{"formula": "Bi2O3", "sg": "P21/c", "case": "interstitial Li", "xc": "r2SCAN with HSE06 band edges", "remark": "further charges may be stable", "no. of unpaired e⁻ (charge +1)": 0.00, "no. of unpaired e⁻ (charge 0)": 1}
{"formula": "Ag2 Se1 Sn1 Te2", "sg": "Cmc21", "case": "vanadium at the Sn position", "xc": "r2SCAN+rVV10 with HSE06 band edges", "no. of unpaired e⁻ (charge 0)": 1, "no. of unpaired e⁻ (charge -1)": 2}